First-principles data

DFT-HSE06 predicts that a Ni-on-Pt substitution (Ni(Pt)) in La2PtAuZn4 (#38) (1 out of 4) has an average DOS within approximately ±0.4 eV of the Fermi level of 0.418 states/eV per atom.
HSE12 predicts that Zn3S2Se (Pm) has a calculated largest eigenvalue gap in the neighborhood of the Fermi level of 3.237 eV and a calculated highest occupied to lowest unoccupied eigenvalue gap of 3.237 eV.
DFT (LDA) predicts that CrMn3S6 (#148) has an average DOS within approximately ±0.4 eV of the Fermi level of 0.736 states/eV per atom, a spin polarisation near the Fermi level of -5.05 % and a highest spin moment of any atom of 3.399 μ_B.
DFT-r2SCAN gives the (100) facet of La2Zn2In (#127) (film thickness 10.8 Å) an E_vac − EF of 2.76 eV.
B3LYP predicts that a neutral Sc-on-Al antisite in ScGaAlN3 (Cmc21) (24-atom cell) has a calculated largest eigenvalue gap in the neighborhood of the Fermi level of 4.814 eV and a calculated highest occupied to lowest unoccupied eigenvalue gap of 4.814 eV.
rVV10 predicts that a two-dimensional crystal of O3-cobalt dioxide (4-layer) has an E_vac − EF of 7.82 eV.
MS-B86bl predicts that an O-on-N substitution (O(N)) (site 2 of 3) in In6N3PAs2 (#8) (1 out of 9) has a calculated highest occupied to lowest unoccupied eigenvalue gap of 0.000 eV.
PET-OMat-S (machine-learned potential) gives Y substituting for Pu in PuBi (Fm-3m) (1 in 16) a ΔE_sub of -0.97 eV.
SevenNet-0 (machine-learned potential) predicts that an Ag-on-Al substitution (Ag(Al)) (4-fold site) in brownmillerite-type dicalcium aluminate (1 out of 8) has a ΔE_sub of 8.32 eV.
rVV10 predicts that W2SnS5Te (#8) (remark: without LO-TO splitting) has a highest-frequency Γ mode without LO–TO splitting of 383 1/cm.
DFT-PBEsol predicts that the (100) facet of HfRuSi (#62) (film thickness 9.5 Å) has an E_vac − EF of 4.81 eV.
DFT-r2SCAN gives a Cd-on-Al substitution (Cd(Al)) (site 1 of 3) in LaScAl4 (#51) (1 out of 16) a lattice parameter along the a axis of 5.524 Å, a unit-cell edge length b of 5.615 Å, a length of lattice vector c of 7.892 Å, an average nearest-neighbor distance at the 6-coordinate dopant site of 2.783 Å and a volumetric strain based on volume per atom of 1.141 %.